{"compound": "SiO2(101) (α-cristobalite, 4.9 single silanols/nm²)", "system": "reaction O-H* + B(OiPr)3 → O-B(OiPr)2* + iPrOH (first ligand exchange), A_cell = 1.63 nm²", "method": "r2SCAN+rVV10", "E_HOMO − E_vac of the slab after the reaction step with any gaseous product removed [eV]": -7.11, "slab LUMO energy relative to vacuum after the reaction step (any gaseous product removed) [eV]": -1.22, "change in outward dipole moment per cell from the pre-reaction to the post-reaction surface (any gaseous product removed) [e Å]": 0.33}
{"compound": "β-Si3N4(0001) with 6.0 × 10¹⁴ NH2/cm² and 6.0 × 10¹⁴ NH/cm²", "system": "etch step (*N)SiF3 + SF4(g) → *N(SF3) + SiF4(g) (SF4 breaking the last Si-N back bond; once the site has reacted with 2 HF; the site also has a dative bond), A_cell = 1.50 nm²", "method": "r2SCAN+rVV10", "remark": "other bonds change too; the reference surface relaxed to a lower form", "E_HOMO − E_vac of the slab (after the step, any gaseous product desorbed) [eV]": -5.00, "lowest unoccupied energy level of the slab relative to vacuum after the reaction step and removal of any gaseous product [eV]": -2.64, "change in outward dipole moment per cell after the reaction step and removal of any gaseous product, relative to the surface before the step [e Å]": -0.01}
{"compound": "Si0.5Ge0.5(100) fully covered by OH–Si–Ge–H dimers, with the adsorbates on alternating sides of the row", "system": "etch step (*GeH)(*Si)2Si(OH) + HCl(g) → (*GeH)(*Si)2SiCl + H2O(g) (HCl replacing OH), scission of the 1.66 Å bond at the Si center initially coordinated by one O (1.66 Å), two Si (2.35, 2.36 Å) and one Ge (2.47 Å), 1.22 nm² cell", "method": "r2SCAN+rVV10", "remark": "its k-points omit Γ, so the gap may be too wide; one random arrangement of the alloy", "E_HOMO − E_vac of the slab before reaction [eV]": -4.73, "lowest unoccupied level of the slab relative to the vacuum level before reaction [eV]": -3.24, "E_HOMO − E_vac of the slab (after the step, any gaseous product desorbed) [eV]": -4.92}
{"compound": "Ge(100)-2×1 with the dangling bond of every dimer atom saturated by one H", "system": "etch step (*Ge)2(*GeH)Ge• + FNO(g) → (*Ge)2(*GeH)GeF + NO(g) (the dangling bond taking F from FNO), A_cell = 1.28 nm²", "method": "r2SCAN+rVV10", "remark": "its k-points omit Γ, so the gap may be too wide", "E_HOMO − E_vac of the slab before reaction [eV]": -4.94, "lowest unoccupied level of the slab relative to the vacuum level before reaction [eV]": -4.20, "E_HOMO − E_vac of the slab (after the step, any gaseous product desorbed) [eV]": -5.22, "lowest unoccupied energy level of the slab relative to vacuum after the reaction step and removal of any gaseous product [eV]": -3.83}